Computed values

Task: estimate the r2SCAN result for orthorhombic NaTaO3 (space group Pnma).
Answer: calculated hydrostatic band-gap deformation potential (∂Eg/∂ ln V) -5.18 eV, band gap pressure coefficient 38.9 meV per GPa and calculated derivative of the smallest direct bandgap with respect to ln V -5.32 eV

Q: What does r2SCAN give for CdIn2GeN4 (space group I-42m, no. 121)?
A: The calculated hydrostatic band-gap deformation potential (∂Eg/∂ ln V) is -3.78 eV, the band gap pressure coefficient is 25.2 meV per GPa and the calculated derivative of the smallest direct bandgap with respect to ln V is -3.78 eV.